DFT results

With r²SCAN, we obtain for copper(I) iodide (CuI) (F-43m, cubic) (tensile loading in the [100] direction, uniaxial stress state) an elastic strain energy per atom under a tensile strain of 1% of 0.2 meV/atom, an elastic strain energy per atom under a tensile strain of 2.5% of 1.3 meV/atom, an elastic strain energy per atom under a tensile strain of 5% of 5.6 meV/atom, an elastic strain energy per atom under a tensile strain of 7.5% of 12.8 meV/atom, an elastic strain energy per atom under a tensile strain of 10% of 23.2 meV/atom and an elastic strain energy per atom under a tensile strain of 12.5% of 36.7 meV/atom.